According to r2SCAN meta-GGA, Ba3CaTa2O9 (space group P-3m1) (+1.5% shear strain between [1-100] and [11-20]) (remark: without LO-TO splitting) has a highest-frequency Γ mode without LO–TO splitting of 827 1/cm.